Ta2O5(010) surface (Cmmm, no. 65), 19.3 Å film by DFT-LDA -> surface formation energy 0.90 J/m2
Ga3SbS4(100) surface (I4/mmm, no. 139), 10.8 Å film by MACE-MPA-0 (machine-learned potential) -> surface formation energy 0.03 J/m2
VMoGe4(010) surface (P21/m, no. 11), 5.2 Å film by DFT (PBE) -> surface formation energy 1.57 J/m2
layered hexagonal AlN(0001) surface (P63/mmc, no. 194), 10.5 Å film by DFT (PBE) -> surface formation energy 0.78 J/m2
delafossite LaCuO2(11-20) surface (R-3m, no. 166), 7.7 Å film by PET-OMat-S (machine-learned potential) -> surface formation energy 0.68 J/m2
InGa4P3As2(11-20) surface (R3m, no. 160), 6.0 Å film by MACE-MPA-0+D3(BJ) (machine-learned potential) -> surface formation energy 0.82 J/m2
CdIn2Se4 (I-42m), (101) surface, 15.9 Å film by DFT (PBE) -> surface formation energy 0.39 J/m2
Zr5CN4(100) surface (C2/m, no. 12), 9.3 Å film by PET-OMAD-S (machine-learned potential) -> surface formation energy 2.87 J/m2